Computed values

Task: estimate the PET-MAD-S 1.6 (machine-learned potential) result for the (100) surface of PtAuSn8 (C222) (12.9 Å film) (remark: doubtful: the cells may differ in a second way, such as a distortion that only some of them made, so their differences needn't come from the stated change).
Answer: surface energy σ 0.5 J/m^2